Computed values

| formula | case | functional | remark | binding energy Eb of the oxygen 1s level with respect to the vacuum level of the surface without adsorbates (calibrated to one measured line) [eV] | ΔEB(O 1s) relative to the substrate line [eV] |
|---|---|---|---|---|---|
| hydroxylated monoclinic HfO2(-111), with 2.3 terminal OH, 2.3 bridging OH and 2.3 H2O per nm² | O atom (in C9H21O3Ti; bonded to C and Ti; one of 2 alike) of the adsorbed product of the step O-H* + Ti(OiPr)4 → O-Ti(OiPr)3* + iPrOH, coverage 0.76 per nm² | PBEsol ΔSCF on r²SCAN+rVV10 geometries | its lab check passed, but had no case like this; the product may have lower forms | 535.88 | 0.99 |
| (101) surface of α-cristobalite SiO2 with a single-silanol density of 4.9 nm⁻² | O atom (in C12H14O3Y; bonded to 2 O) of the adsorbed product of the step O-Y(MeCp)2* + O3 → O-Y(MeCp)(MeCpO3)* (earlier: Y(MeCp)3 binds at O-H and loses MeCp as MeCpH), surface coverage 0.61 nm⁻² | PBEsol ΔSCF on r²SCAN+rVV10 geometries | its lab check passed, but had no case like this; the product may have lower forms; less sure, as electrons probably drifted into a level that the hole pulls down | 539.86 | 1.92 |